{"formula": "Ga4Al2P3Sb3", "sg": "P3m1", "xc": "DFT (r2SCAN)", "a-axis lattice constant [Å]": 4.105, "lattice constant c [Å]": 20.20}
{"formula": "Ti₅Si₃N", "sg": "P6₃/mcm, no. 193", "xc": "DFT (r2SCAN)", "a-axis lattice constant [Å]": 7.401, "lattice constant c [Å]": 5.152}
{"formula": "SrH₂O₂", "sg": "Pnma, no. 62", "case": "K incorporated on the Sr sublattice (KSr), 1 out of 8", "xc": "DFT (r2SCAN)", "a-axis lattice constant [Å]": 9.915, "lattice constant b [Å]": 3.919, "lattice constant c [Å]": 6.053, "average bond length at the dopant site (11 nearest neighbors) [Å]": 2.747, "change in average atomic volume [%]": 1.125}
{"formula": "Sr2Pd4As3", "sg": "I-4m2", "case": "Co substituting for Pd (3-fold site), 1 in 20", "xc": "DFT (r2SCAN)", "a-axis lattice constant [Å]": 4.313, "lattice constant c [Å]": 19.98, "average bond length at the dopant site (3 nearest neighbors) [Å]": 2.242, "change in average atomic volume [%]": -0.889}
{"formula": "MnCo2Al", "sg": "Fm-3m", "case": "Mo substituting for Mn, 1 in 8", "xc": "DFT-PBEsol", "a-axis lattice constant [Å]": 5.656, "average bond length at the dopant site (8 nearest neighbors) [Å]": 2.444, "change in average atomic volume [%]": 1.673}
{"formula": "IrPdGe2", "sg": "Pmn21", "xc": "DFT (r2SCAN)", "a-axis lattice constant [Å]": 3.638, "lattice constant b [Å]": 5.566, "lattice constant c [Å]": 6.235}
{"formula": "Al₂In₂NP₃", "sg": "Pmm2, no. 25", "case": "C incorporated on the P sublattice (CP) (site 1 of 2), 1 out of 12", "xc": "DFT (r2SCAN)", "a-axis lattice constant [Å]": 3.789, "lattice constant b [Å]": 7.638, "lattice constant c [Å]": 5.349, "average bond length at the dopant site (4 nearest neighbors) [Å]": 2.089, "change in average atomic volume [%]": -3.057}
{"formula": "Zn₂CdMgS₄", "sg": "I4̄2m, no. 121", "xc": "DFT (r2SCAN)", "a-axis lattice constant [Å]": 5.550, "lattice constant c [Å]": 11.26}
{"formula": "KAs₂", "sg": "C2/m, no. 12", "xc": "DFT (r2SCAN)", "a-axis lattice constant [Å]": 13.11, "lattice constant b [Å]": 3.648, "lattice constant c [Å]": 8.980}
{"formula": "Ba2N2At", "sg": "P-1", "case": "La substituting for Ba, 1 in 12", "xc": "DFT-PBEsol", "a-axis lattice constant [Å]": 4.379, "lattice constant b [Å]": 7.241, "lattice constant c [Å]": 8.707, "average bond length at the dopant site (5 nearest neighbors) [Å]": 2.562, "change in average atomic volume [%]": -1.871}
{"formula": "La₄Ge₂As", "sg": "I4̄2d, no. 122", "case": "Ga incorporated on the Ge sublattice (GaGe), 1 out of 8", "xc": "DFT (r2SCAN)", "a-axis lattice constant [Å]": 9.357, "lattice constant c [Å]": 9.321, "average bond length at the dopant site (8 nearest neighbors) [Å]": 3.252, "change in average atomic volume [%]": 0.259}
{"formula": "GeAs₂Te₄", "sg": "C2/m, no. 12", "xc": "r²SCAN+rVV10", "a-axis lattice constant [Å]": 7.101, "lattice constant b [Å]": 4.091, "lattice constant c [Å]": 13.58, "crystallographic density Dx [g/cm3]": 6.260, "average nearest-neighbor distance [Å]": 2.874, "mean nearest-neighbour (NN) distance of germanium for a coordination number of 6 [Å]": 2.936, "lab value": "GeAs2Te4 (trigonal, R-3m): density 6.26 g/cm³ (X-ray density)"}
{"formula": "Cu₄Pt₅", "sg": "P1, no. 1", "case": "Zn incorporated on the Cu sublattice (ZnCu) (site 1 of 4), 1 out of 16", "xc": "DFT (r2SCAN)", "a-axis lattice constant [Å]": 4.675, "lattice constant b [Å]": 4.675, "lattice constant c [Å]": 6.003, "average bond length at the dopant site (12 nearest neighbors) [Å]": 2.686, "change in average atomic volume [%]": 0.339}
{"formula": "BiSrNO₅", "sg": "P1, no. 1", "case": "Sb incorporated on the Bi sublattice (SbBi), 1 out of 4", "xc": "hybrid DFT (HSE06)", "a-axis lattice constant [Å]": 5.651, "lattice constant b [Å]": 5.822, "lattice constant c [Å]": 7.865, "average bond length at the dopant site (4 nearest neighbors) [Å]": 2.078, "change in average atomic volume [%]": -0.953}
{"formula": "Bi₃Pt₂Te", "sg": "P3̄, no. 147", "case": "P incorporated on the Te sublattice (PTe), 1 out of 6", "xc": "DFT (r2SCAN)", "a-axis lattice constant [Å]": 8.109, "lattice constant c [Å]": 5.649, "average bond length at the dopant site (3 nearest neighbors) [Å]": 2.354, "change in average atomic volume [%]": -0.889}
{"formula": "AlK₂H₅", "sg": "P4/mmm, no. 123", "case": "Sn incorporated on the Al sublattice (SnAl), 1 out of 4", "xc": "DFT (r2SCAN)", "a-axis lattice constant [Å]": 5.920, "lattice constant c [Å]": 3.721, "average bond length at the dopant site (6 nearest neighbors) [Å]": 1.961, "change in average atomic volume [%]": 5.855}
{"formula": "ScSiGeTaO₈", "sg": "I4̄m2, no. 119", "case": "Zr incorporated on the Ta sublattice (ZrTa), 1 out of 4", "xc": "DFT (r2SCAN)", "a-axis lattice constant [Å]": 6.587, "lattice constant c [Å]": 6.082, "average bond length at the dopant site (8 nearest neighbors) [Å]": 2.218, "change in average atomic volume [%]": 1.411}
{"formula": "In₃AsSb₂", "sg": "C2/m, no. 12", "case": "Te incorporated on the Sb sublattice (TeSb) (next to 5 In and 1 Sb), 1 out of 8", "xc": "DFT (r2SCAN)", "a-axis lattice constant [Å]": 6.125, "lattice constant b [Å]": 5.995, "lattice constant c [Å]": 17.82, "average bond length at the dopant site (6 nearest neighbors) [Å]": 3.089, "change in average atomic volume [%]": 0.227}
{"formula": "AlGaSe₃", "sg": "Cmc2₁, no. 36", "xc": "HSE06+D3", "a-axis lattice constant [Å]": 3.776, "lattice constant b [Å]": 19.78, "lattice constant c [Å]": 6.175, "crystallographic density Dx [g/cm3]": 4.805, "average nearest-neighbor distance [Å]": 2.410, "mean layer spacing [Å]": 9.890}
{"formula": "BiSb₂GaTe₆", "sg": "P1, no. 1", "xc": "rVV10", "a-axis lattice constant [Å]": 4.375, "lattice constant b [Å]": 7.551, "lattice constant c [Å]": 10.60, "crystallographic density Dx [g/cm3]": 6.235, "average nearest-neighbor distance [Å]": 2.900, "mean layer spacing [Å]": 10.39}
{"formula": "CaHgSn", "case": "(10-10) film, about 8 Å thick", "xc": "DFT-PBEsol", "a-axis lattice constant [Å]": 4.805, "lattice constant b [Å]": 7.652, "average nearest-neighbor distance [Å]": 2.974, "thickness t measured between outermost atomic centres [Å]": 7.213}
{"formula": "HfS₃", "sg": "P2₁/m, no. 11", "case": "Ni incorporated on the S sublattice (NiS) (site 3 of 3), 8.33% Ni-doped", "xc": "rVV10", "a-axis lattice constant [Å]": 5.131, "lattice constant b [Å]": 3.619, "lattice constant c [Å]": 9.035, "average bond length at the dopant site (4 nearest neighbors) [Å]": 2.699, "change in average atomic volume [%]": -0.938}
{"formula": "Al₃Ca₂Si₄", "sg": "P2₁, no. 4", "case": "Na incorporated on the Ca sublattice (NaCa) (site 1 of 2), 1 out of 8", "xc": "DFT-PBEsol", "a-axis lattice constant [Å]": 5.644, "lattice constant b [Å]": 7.896, "lattice constant c [Å]": 7.906, "average bond length at the dopant site (18 nearest neighbors) [Å]": 3.294, "change in average atomic volume [%]": 0.068}
{"formula": "VCr₄Te₈", "sg": "P3̄m1, no. 164", "case": "Br incorporated on the Te sublattice (Br_{Te}) (4-fold site), 1 out of 16", "xc": "DFT-PBEsol", "a-axis lattice constant [Å]": 7.740, "lattice constant c [Å]": 5.931, "average bond length at the dopant site (4 nearest neighbors) [Å]": 2.659, "change in average atomic volume [%]": 0.261}